Simulation summary

[r²SCAN+rVV10] monoclinic K2ZnBr4 (P2_1/m): formation energy = -1.6 eV/atom
[VASP (PBEsol)] BAs with 40% BP, doped with 10^19.7 cm⁻³ Be, grown at 900 °C with anion share 0.2: log₁₀ of the hole density in cm⁻³ = 19.70, acceptor transition level relative to the VBM = 0.0556 eV, log10 of the solubility limit in cm⁻³ = 19.66, chemical-potential supersaturation = 0.0183 eV
[r²SCAN (on a learned potential's structures, which DFT didn't relax again where its forces were small, with any size correction from that potential's own relaxations)] cubic Be4B6O12Te (I-43m), ion: Cu, by: interstitial, directions: 1: diffusion barrier for interstitial Cu = 2.02 eV
[r²SCAN+D4] tetragonal Si(SO4)2 (P-4): magnetization M = 0.0 μB/atom
[r2SCAN] trigonal Cr2N (P-31m): formation energy = -0.4 eV/atom [experimental value: formation enthalpy -26.5 kcal/mol (298 K)]
[HSE06 defect energies with PBEsol spin-orbit shift] GaSe with 10^16.2 cadmium dopant atoms per cubic centimetre, synthesized at 750 °C with the anion share set to 0.9: acceptor transition level relative to the VBM = 0.256 eV
[r2SCAN] Ni3Ag2Ge (P-1): formation energy = 0.0 eV/atom
[r²SCAN+rVV10] (0001) rhombohedral CdBr2 surface (R-3m): χ (same functional as the slab calculation) = 4.13 eV, ionization energy calculated with the slab's functional = 7.57 eV
[r²SCAN+rVV10] tetragonal Y2RuGa (P4/mmm): magnetization M = 0.0 μB/atom
[r2SCAN] K2NiF4-type Sr2CoO4: formation energy = -2.3 eV/atom
[VASP (PBE)] AlGa3As2Sb2 on GaInAs2 (ε = +0.5%) with cation-first stacking (remark: positive if it keeps its carrier in the second material): valence-band lineup = -0.208 eV, CB offset = 0.427 eV
[band alignment in G0W0 (on r²SCAN's bands)] (0001) trigonal Li2PbF6 surface (P-31m): ionization energy (G0W0) = 12.28 eV, E_vac − E_CBM (G0W0, most stable face) = 5.07 eV